DFT results

| Crystal | Space group | Case | Method | Remark | Result |
|---|---|---|---|---|---|
| adsorbed SiF4 on clean AlN(10-10) | - | coverage 1.08 per nm², intact | r²SCAN+rVV10 | at best metastable, as a reacted form is lower in r2SCAN+rVV10 | min. d(F–Al), adsorbate F to surface Al 2.16 angstrom; largest Δr(Si–F) upon adsorption 0.029 angstrom |
| the gas-phase reaction cyclo[C(CH2CH3)(SiH3)CHCHCHCH] → cyclo[C(CHCH3)CHCHCHCH] + SiH4 | - | - | r²SCAN-D4//PBE0-D3(BJ) | the same calculation in ωB97M-V missed its lab check on main-group barriers | ΔH‡_298 (single step) 261.9 kJ mol⁻¹ |
| NbOI2-structured monolayer NbOBr2 | - | at +4% strain along the halogen-bridged axis with the other axis held, relaxed from a polar start | DFT (LDA) | not checked against measurements; it has no polar well | VBM energy with the top-side vacuum level set to zero -5.740 eV; CB edge position vs. top vacuum level -5.243 eV |
| diamond cubic Si | - | substitutional chromium, net spin 2 μB at charge 0 and 3 μB at charge -1 | HISS | may be a broken-symmetry spin state; from an extrapolated curve; such barriers missed their lab check, and real ones can be far lower | classical barrier for electron capture at charge state 0 (configuration-coordinate diagram) 0.11 eV |
| the reaction SiHF3* → SiF3* + H* on Ru/Si-terminated CsCl-type RuSi(110) | - | - | harmonic transition-state theory on optB88-vdW//rev-vdW-DF2 | the same calculation in rev-vdW-DF2 missed its lab check on barriers; a pose with a barely broken bond is lower; the path may rise further; it probably has a faster way to split; only an estimate, as no saddle converged | log10 of the forward rate constant in s⁻¹ at 200 °C 11.7; log10 of the forward rate constant in s⁻¹ at 300 °C 11.8; log10 of the forward rate constant in s⁻¹ at 400 °C 11.9 |
| ZrO2:Lu (Pca2₁, 18.8% cation-site substitution, 4.69% of O sites vacant for charge balance) | - | stress-free, one quasi-random Zr26Lu6O61 cell, single domain, axis 1 the long one and 3 along the polarization as counted from fluorite | DFT-PBEsol | not checked against measurements; the polar phase is strongly distorted; functionals disagree widely | piezoelectric strain coefficient d33 1.3 pm/V; clamped-film piezoelectric coefficient d33,f along c 0.90 pm/V |
| fourth transition state in the aqueous cleavage of the Si-O bond of SiF3-OB(OH)3⁻ (a cluster model of borosilicate glass) by H3PO4 | - | 3 further explicit waters, etchant at 1 mol/L, associative path; at this point: 2 H transfers | ωB97M-V/SMD//B3LYP-D4 | - | Wiberg bond index (WBI) for the Si-O bond to the departing group 0.42; IAO net charge q(Si) of the central atom 1.94 e; IAO charge q(O) of the leaving atom -0.73 e |
| (101)-oriented α-cristobalite SiO2 with a single-silanol surface concentration of 4.9 × 10¹⁴ cm⁻² | - | C atom (in C9H22N3, which has no bond to the surface; bonded to 3 N) of reacted N,N'-diisopropyl-N'',N''-dimethylguanidine (turned into C9H22N3 (with H from the slab, with no bond to the surface)), coverage 0.61 per nm² | r²SCAN ΔSCF on r²SCAN+rVV10 geometries | its lab check passed, but had no case like this; other products may be lower | C 1s core-level binding energy (CLBE, from the surface's pre-adsorption vacuum level, aligned to one measured peak) 294.12 eV |
| H-adsorbed NiSi(010) (7.1 atoms/nm² on the bare surface, Pnma setting with b shortest) | - | 1.13 nm² cell | r²SCAN+rVV10 | a rebuilt layer, which a real surface needn't reach; the starting surface has a lower form | WF 4.95 eV; work function change relative to the unmodified surface 0.16 eV |
| anatase TiO2(101) without adsorbates | - | etch step *TiCl3 + HCl(g) → *TiCl3-Cl + H (on 1 O) (HCl splitting its H-Cl bond; once the site has reacted with 3 HCl), 1.16 nm² cell | HSE06-D3(BJ)//r²SCAN+rVV10 | not checked against measurements; a higher saddle may lie on the way; a lower path may exist; the saddle covers only a later part of the step; the saddle may be that of another motion | energy barrier from the adsorbed state 0.44 eV; energy of the TS referenced to the separated reactants -0.33 eV |
| Os | P6_3/mmc, #194 | substitutional tungsten | DFT-r2SCAN | - | Bader charge on W 1.08 e; μ(W) 0.0 Bohr magnetons; relaxation volume 1.7 Å^3; closest W-Os contact 2.68 angstrom |
| reaction Al(N(CH3)2)3* + Ni(tmeda)Cl2* → Al(N(CH3)2)3Cl* + Ni(tmeda)Cl* on Al/Ni-terminated NiAl(110) | - | tmeda: tetramethylethylenediamine | optB88-vdW//rev-vdW-DF2 | the same calculation in rev-vdW-DF2 missed its lab check; only an estimate, as no saddle converged | activation barrier with respect to the separately adsorbed reactants 0.36 eV |
| Si2N2O | Cmc2_1, #36 | phosphorus incorporated on the silicon sublattice, charge 0, spin 1/2, about C1 symmetry, nucleus: O with 2 Si at 1.61 Å, 3.82 Å from the atom with the most spin | DFT-HSE06 | this charge is never the stable one | PAW-sphere p spin population of the atom 0.002 electrons |
| the aqueous cleavage of the Sc-O bond of ScF2(H2O)-OSc(OH)2(H2O) (a cluster model of Sc2O3) by OH⁻ | - | 3 further explicit waters, etchant at 1 mol/L, hydrolysis | PBE0-D3(BJ)/SMD//B3LYP-D4 | this method missed its lab check; includes the metal's uptake of water; the metal may hold too few waters; forms with a further bridge, which can be much lower, were left out | ΔG of the reactant complex vs. separated reactants (25 °C) -86.8 kJ mol⁻¹; Gibbs free energy of activation for Sc–O bond cleavage at 25 °C relative to the separated reactants -41.9 kJ mol⁻¹; relative Gibbs energy of the post-reaction complex (25 °C, separated reactants as zero) -53.7 kJ mol⁻¹ |
| Ni3Si | Pm-3m | O trapped at a vacancy of Ni | DFT-r2SCAN | not checked against measurements | log₁₀ cv for 50% O trapping at 100 °C (cv in vacancies per host atom) -20.9; log₁₀ cv for 50% O trapping at 400 °C (cv in vacancies per host atom) -12.0; log₁₀ cv for 50% O trapping at 800 °C (cv in vacancies per host atom) -8.0 |
| aqueous conversion of [Co(C2H3O2)2(H2O)4] (octahedral, quartet, ligand bound by 2 carboxyl O) to [Co(C2H3O2)2(H2O)3] (octahedral, quartet, ligand bound by 3 carboxyl O) | - | balanced by liquid water; ligand, in any protonation state: acetate | PBE0-D3(BJ)/SMD//B3LYP-D4 with no outer waters | not checked against measurements | standard Gibbs free energy change at 25 °C -5.7 kJ mol⁻¹ |
| hydrolysis of the Si–N bond in the silicon nitride cluster model Si(NH2)2F-N(SiH3)2 by water in aqueous solution | - | 3 further explicit waters, in pure water, associative path | PBE0-D3(BJ)/SMD//B3LYP-D4 | this method missed its lab check; the change with temperature is unreliable; probably overstates the barrier, as another protonated group would leave first; ωB97M-V's Si-N barriers are far below those from measured etch rates | log₁₀(k_TST/s⁻¹) per bond (pure H₂O, 80 °C) 2.8; log₁₀(k_TST/s⁻¹) per bond (pure H₂O, 160 °C) 2.5 |
| an isolated pair of neutral Al and Os atoms | - | lowest electronic state found, relative to the separate atoms | scalar-relativistic r²SCAN | not checked against measurements; lacks spin-orbit coupling, which matters here | interaction energy ΔE_int at 0.9 Å 177.4 eV; interaction energy ΔE_int at 1 Å 111.1 eV; interaction energy ΔE_int at 1.1 Å 69.84 eV; interaction energy ΔE_int at 1.2 Å 44.37 eV; interaction energy ΔE_int at 1.3 Å 28.50 eV; interaction energy ΔE_int at 1.4 Å 17.64 eV |
| polar orthorhombic (Pca21) Hf0.5Zr0.5O2 with Sc on 6.25% of the cation sites and compensating vacancies on 1.56% of the O sites | - | (111) film at +3% biaxial strain, one quasi-random Hf15Zr15Sc2O63 cell, single domain, axis 1 the long one and 3 along the polarization as counted from fluorite | r²SCAN+rVV10 | - | frozen-ion piezoelectric constant e33 0.55 C/m2; internal-strain contribution to the piezoelectric constant e33 -2.28 C/m2; unrelaxed-ion elastic constant C33 417 GPa |
| (11-26) twin in WC-type MoP | - | - | DFT-r2SCAN | not checked against measurements | separation work with plain, relaxed crystal surfaces as the final state 3.45 J m⁻²; bulk cleavage energy on the grain boundary planes 5.42 J m⁻² |
| amorphous InGaZnO4 (cooled at 270 K/ps) | - | In atom (with a share of the trapped electrons; neighbours O at 2.12, 2.15, 2.30 and 2.31 Å; nearest metal Zn at 2.66 Å; 1.88 Å from the defect) at an O vacancy holding one H (charge -1; as H on metal; the missing O was bonded to 2 In, 1 Ga and 1 Zn; nearest metals In at 1.9 Å, Ga at 1.9 Å, Zn at 2.0 Å, In at 2.7 Å and Ga at 3.6 Å) | LAK on r²SCAN geometries | such values missed their lab check, which had only other elements; a learned potential made the glass; it may ionize in a larger cell; metals trap two of the electrons, and in HSE06 such forms are almost never as stable as charge +1 | ¹¹⁵In quadrupolar coupling constant C_Q -378 MHz; quadrupolar asymmetry 0.37 |
| gas-phase reaction HfCl4 + Si(OH)(OSiH3)3 → Hf(OSi(OSiH3)3)Cl3 + HCl | - | second reactant: a molecular model of a lone silanol; surface modeled: silica | transition-state theory with Eckart tunneling on r²SCAN-D4//ωB97X-D3(BJ) | not checked against measurements; another of the model's groups binds in the highest saddle, which may lie too low; overstated, as the saddle lies below the reactants | log10 of the high-pressure-limit rate constant (cm³ molecule⁻¹ s⁻¹) at 100 °C -14.4; log10 of the high-pressure-limit rate constant (cm³ molecule⁻¹ s⁻¹) at 200 °C -14.9; log10 of the high-pressure-limit rate constant (cm³ molecule⁻¹ s⁻¹) at 300 °C -15.2; log10 of the high-pressure-limit rate constant (cm³ molecule⁻¹ s⁻¹) at 400 °C -15.4 |
| the reaction CHOH* → COH* + H* on Ir(211) | - | - | rev-vdW-DF2 | not checked against measurements | ΔE_rxn (species adsorbed separately) -0.55 eV |
| clean C54-type TiSi2(001) in comparison with amorphous SiO2 at a surface OH concentration of 4.1 per nm² | - | initial uptake of tricarbonyl(trimethylenemethane)ruthenium after the inhibitor (dimethylamino)trimethylsilane (100 Pa; a full layer wherever it stays), precursor at 10 Pa | transition-state theory on r²SCAN+rVV10 (no better than guessing on published processes) | this method missed its lab check on sticking probabilities; first steps on ideal surfaces, not a film's selectivity; one patch of a glass that a learned potential made; the limits are for a further step that takes 1 s or no time; the reference surface relaxed to a lower form; the slab has a lower form; this approach missed its lab check on selectivity; uptake on SiO2 is rough; uptake on TiSi2(001) is rough | lower limit of lg(r_TiSi2(001)/r_SiO2) at 150 °C 27.9; lower limit of lg(r_TiSi2(001)/r_SiO2) at 250 °C 20.0; upper estimate of the log10 relative uptake rate, TiSi2 (001) versus SiO2, at 150 °C 37.5; upper estimate of the log10 relative uptake rate, TiSi2 (001) versus SiO2, at 250 °C 33.4 |